First-principles data

vitreous Zr2Al2O7, reaction Al-O + HCl → Al-Cl + H-O of one molecule with one Al-O bond, at one 1.78 Å bond picked for a low transition state, with the attacked Al bonded to 4 O, and the leaving O to 1 Al and 2 Zr at angles of 93° and 104° to the bond, before the molecule comes; r²SCAN+rVV10 (remark: a learned potential made the glass); attacked-Al Bader charge: 2.48 e; Bader charge of the leaving oxygen: -1.46 e